At the r2SCAN+rVV10 on rev-vdW-DF2 geometries level, an ordered monolayer of the alkyne C12H5F17 (R-C≡CH → RCC* + ½ H2, R = 1H,1H,2H,2H-perfluorodecyl) on pristine Co(0001) (3.81 molecules per nm², 2 per cell) (remark: this kind of calculation missed its lab check; such changes were mostly too negative) shows a change in work function on coating of 0.68 eV. At the r2SCAN+rVV10 on rev-vdW-DF2 geometries level, an ordered monolayer of the carboxylic acid C12H25NO2 (R-COOH → RCOO* + H*, R = 11-aminoundecyl, H* on a surface anion) on clean monoclinic WO3(001) (1.84 molecules per nm², 1 per cell) (remark: this kind of calculation missed its lab check; such changes were mostly too negative; protons moved, so the layer isn't quite the equation's product) shows a change in work function on coating (the step in the vacuum level, with no band bending) of -0.94 eV. According to rev-vdW-DF2, an ordered monolayer of the phosphonic acid C11H25O3P (R-PO(OH)2 → RPO3H* + ½ H2, R = undecyl) on pristine Ag(111) (3.97 molecules per nm², 2 per cell) (remark: this kind of calculation missed its lab check; such changes were mostly too negative) has a change in work function on coating of -0.50 eV. According to rev-vdW-DF2, an ordered monolayer of the sulfonic acid C6H6O3S (R-SO3H → RSO3* + ½ H2, R = phenyl) on unmodified NiAl (110) surface (3.46 molecules per nm², 2 per cell) (remark: this kind of calculation missed its lab check; such changes were mostly too negative) has a change in work function on coating of -1.29 eV. According to rev-vdW-DF2, an ordered monolayer of the phosphonic acid C12H27O3P (R-PO(OH)2 → RPO3H* + ½ H2, R = dodecyl) on bare θ-TaN(0001), ending in Ta (3.36 molecules per nm², 1 per cell) (remark: this kind of calculation missed its lab check; such changes were mostly too negative; a packing that reacted further is lower, so the layer may not last) has a change in work function on coating of -3.03 eV. At the r2SCAN+rVV10 on rev-vdW-DF2 geometries level, an ordered monolayer of the phosphonic acid C6H7O3P (R-PO(OH)2 → RPO3H* + ½ H2, R = phenyl) on bare Re(0001) (3.81 molecules per nm², 2 per cell) (remark: this kind of calculation missed its lab check; such changes were mostly too negative) shows a change in work function on coating of -2.72 eV. At the BEEF-vdW on rev-vdW-DF2 geometries level, an ordered monolayer of the silanetriol C11H24O3Si (O-H* + R-Si(OH)3 → O-Si(OH)2R* + H2O, R = undec-10-enyl) on 4H-SiC (0001) bearing a single OH on each uppermost Si atom (3.49 molecules per nm², 2 per cell) (remark: this kind of calculation missed its lab check; on the hexagonally stacked one of this polytype's two terraces; such changes were mostly too negative; the silanes aren't cross-linked; the uncoated slab has two close forms, which differ in work function) shows a change in work function on coating (the step in the vacuum level, with no band bending) of 1.04 eV. At the optB88-vdW on rev-vdW-DF2 geometries level, an ordered monolayer of the alkyne C10H18 (C-H* + R-C≡CH → C-CH=CHR*, R = octyl) on H-saturated diamond(111) with a single H bonded to each surface C atom (5.21 molecules per nm², 2 per cell) (remark: this kind of calculation missed its lab check; such changes were mostly too negative) shows a change in work function on coating (the step in the vacuum level, with no band bending) of -0.38 eV. At the r2SCAN+rVV10 on rev-vdW-DF2 geometries level, an ordered monolayer of the thiol C2H6S (R-SH → RS* + ½ H2, R = ethyl) on unmodified RuAl (110) surface (3.99 molecules per nm², 1 per cell) (remark: this kind of calculation missed its lab check; r2SCAN+rVV10's magnetism here may be an artefact; such changes were mostly too negative) shows a change in work function on coating of -1.28 eV. At the rev-vdW-DF2 level, an ordered monolayer of the phosphonic acid C8H19O3P (R-PO(OH)2 → RPO3H* + H*, R = octyl, H* on a surface anion) on uncoated rutile-phase GeO2(110) (4.2 molecules per nm², 3 per cell) (remark: this kind of calculation missed its lab check; sensitive to the slab's thickness; such changes were mostly too negative; not every molecule is bonded to the surface; a proton has passed between the heads, so the equation gives their average form) shows a change in work function on coating (the step in the vacuum level, with no band bending) of -2.41 eV. At the BEEF-vdW on rev-vdW-DF2 geometries level, an ordered monolayer of the carboxylic acid C12H24O3 (R-COOH → RCOO* + ½ H2, R = 11-hydroxyundecyl) on pristine Ni(111) (3.85 molecules per nm², 1 per cell) (remark: this kind of calculation missed its lab check; such changes were mostly too negative) shows a change in work function on coating of -0.65 eV. At the optB88-vdW on rev-vdW-DF2 geometries level, an ordered monolayer of the alcohol C4H10O (R-OH → RO* + H*, R = butyl, H* on a surface anion) on bare AlN(10-10) (2.59 molecules per nm², 2 per cell) (remark: this kind of calculation missed its lab check; such changes were mostly too negative) shows a change in work function on coating (the step in the vacuum level, with no band bending) of -1.14 eV. At the r2SCAN+rVV10 on rev-vdW-DF2 geometries level, an ordered monolayer of the phosphonic acid C8H19O3P (R-PO(OH)2 → RPO3* + H2, R = octyl) on bare Ir(111) (3.93 molecules per nm², 1 per cell) (remark: this kind of calculation missed its lab check; such changes were mostly too negative) shows a change in work function on coating of -1.60 eV. According to BEEF-vdW on rev-vdW-DF2 geometries, an ordered monolayer of the alcohol C4H10O (R-OH → RO* + H*, R = butyl, H* on a surface anion) on bare rutile SnO2(110) (2.33 molecules per nm², 1 per cell) (remark: this kind of calculation missed its lab check; sensitive to the slab's thickness; such changes were mostly too negative) has a change in work function on coating (the step in the vacuum level, with no band bending) of -1.19 eV. At the rev-vdW-DF2 level, an ordered monolayer of the sulfonic acid C8H18O3S (R-SO3H → RSO3* + ½ H2, R = octyl) on pristine Au(111) (3.43 molecules per nm², 1 per cell) (remark: this kind of calculation missed its lab check; such changes were mostly too negative; without the herringbone reconstruction) shows a change in work function on coating of 0.64 eV. According to rev-vdW-DF2, an ordered monolayer of the amine C18H39N (R-NH2 → RNH2*, R = octadecyl) on bare β-Mo2N-type tetragonal W2N(001) (3.64 molecules per nm², 2 per cell) (remark: this kind of calculation missed its lab check; such changes were mostly too negative) has a change in work function on coating of -2.17 eV.